{"compound": "wurtzite GaN", "space_group": "No. 186", "system": "Sn_Ga–V_Ga center, charge +1, spin 3/2, about Cs symmetry, nucleus: Ga with 4 N at 1.93 to 1.95 Å, 1.93 Å from the atom with the most spin, mean of 2 alike, the lower in isotropic coupling's size of 2 such", "method": "HSE06 hybrid DFT", "remark": "the ground state is unsure", "⁶⁹Ga quadrupole coupling constant [MHz]": 11.1, "η_EFG": 0.18, "spin density integrated over the atom's Voronoi cell [electrons]": -0.005, "s-orbital spin population in the atom's PAW sphere [electrons]": -0.006, "p contribution to the site's PAW-sphere spin magnetisation [electrons]": -0.011, "d-orbital spin population in the atom's PAW sphere [electrons]": 0.009}